First-principles data

Al3Sc [Pm-3m], L12 structure, in shear on (001) along [100], other stresses relaxed; r²SCAN (remark: past the first instability in r2SCAN); stiffness of the softest long-wavelength acoustic wave (at 24.5% shear strain): 7.4 GPa; stiffness of the softest long-wavelength acoustic wave (at 28% shear strain): 3.9 GPa
zirconium nitride [Fm3̄m], [100] compression with full transverse and shear relaxation; r²SCAN; stiffness of the softest long-wavelength acoustic wave (at 8% compressive strain): 84.8 GPa; stiffness of the softest long-wavelength acoustic wave (at 12% compressive strain): 37.7 GPa